When NaCaC9 (P-3m1) is calculated with r²SCAN+rVV10, the cell volume per atom is 12.1 A^3/atom.